{"compound": "beta-Ga2O3", "system": "substitutional Br impurity at the O site (BrO), O site, CN = 3, incl. 2 Ga_oct, q = +1", "method": "r2SCAN + T-matrix", "remark": "not checked against measurements; the defect's scattering is probably a little low; a charged defect's resonance can depend on the cell's size", "lowest resonant phonon-scattering frequency, sharp or broad, from the scattering phase shifts [THz]": 2.5}
{"compound": "diamond cubic Si", "system": "Ga substitutional (GaSi), q = -1", "method": "r2SCAN + T-matrix", "remark": "not checked against measurements", "lowest resonant phonon-scattering frequency, sharp or broad, from the scattering phase shifts [THz]": 3.3}
{"compound": "zinc indium gallium oxide ZnInGaO4", "space_group": "R3m, no. 160", "system": "substitutional Pb impurity at the In site (PbIn), ordered approximant, net defect charge +1 e", "method": "HSE06 (partly with r2SCAN force constants) + T-matrix", "remark": "not checked against measurements; the defect's scattering is probably a little low; a charged defect's resonance can depend on the cell's size; the real, disordered material conducts heat much less well", "lowest resonant phonon-scattering frequency, sharp or broad, from the scattering phase shifts [THz]": 2.3}
{"compound": "3C-SiC", "space_group": "F-43m", "system": "Li on Si's site, neutral, 3 unpaired electrons", "method": "HSE06 (partly with r2SCAN force constants) + T-matrix", "remark": "not checked against measurements; leaves out scattering by the defect's spin or reorientation; the change in the bonds probably reaches beyond the atoms calculated; from a small supercell, whose images affect the defect strongly", "lowest resonant phonon-scattering frequency, sharp or broad, from the scattering phase shifts [THz]": 6.7}